DFT results

## a free-standing (111) film of 2 cation layers cut from polar orthorhombic (Pca21) HfO2, polar axis c, 1×2 cell, with 1 × (O²⁻ added on the positive face and O²⁻ taken off on the negative face) per 90 Å² cell, faces named by its polarization as cut
r²SCAN on r²SCAN+rVV10 geometries results
remark: not checked against measurements; the film left that phase as it relaxed, and what it became depends on the search
surface excess energy per unit area relative to the parent crystal, averaged over both sides: 1.353 J m⁻²
ΔE vs. bulk monoclinic (P21/c): 1010.1 meV per cation
total-energy difference from the pristine slab per charge pair introduced at the surfaces (negative = stabilizing): -0.106 eV
vacuum level difference between the polar faces (positive minus negative): -0.49 eV